Calculated properties

With DFT-LDA, we obtain for Mg2SiTe4 (space group I-42m) a formation energy from the elements of -0.43 eV atom⁻¹.
Calculations on Ge4SnSSe4 (space group R3m) with PET-MAD-S 1.6 (machine-learned potential) (remark: doubtful: it relaxed to a cell whose proportions differ from the given one's by over 8%; without LO-TO splitting) yield a maximum zone-center phonon frequency (no LO-TO splitting) of 263 cm-1.